First-principles data

[r2SCAN+rVV10] Bi₂SnS₅ (C2/m): E_f = -0.42 eV atom⁻¹
[r2SCAN] ZrNbWN₅ (P2₁/c): E_f = -1.06 eV atom⁻¹
[HSE06] Ca₂ReO₄ (Pbca): E_f = -2.39 eV atom⁻¹
[r2SCAN] ZrB₃ (R-3m): E_f = -0.45 eV atom⁻¹